At the r2SCAN+rVV10 level, Na4AgCl5 (Immm) shows a rigidity modulus of 16 GPa and a Young's modulus E of 42 GPa. At the r²SCAN level, V3GeC2 (P63/mmc) shows a rigidity modulus of 121 GPa and a Young's modulus E of 303 GPa.